Computed values

Q: What does r2SCAN give for the (10-11) surface plane of ilmenite-type zinc metatitanate (R-3, no. 148) (4.2 Å film)?
A: The ionization potential is 6.53 eV.

Task: estimate the LDA result for AgCu5 (P4/mmm, no. 123).
Answer: density of states within about 0.2 eV of the Fermi level 0.288 states/eV per atom

Q: What does r²SCAN+rVV10 give for the (001) surface plane of YNi2Zn (Pmma, no. 51) (19.6 Å film)?
A: The density of states within about 0.2 eV of the Fermi level is 0.639 states/eV per atom.

Q: What does LDA give for the (11-20) surface plane of ZnBi2O6 (P-31m, no. 162) (10.9 Å film)?
A: The ionization potential is 7.99 eV.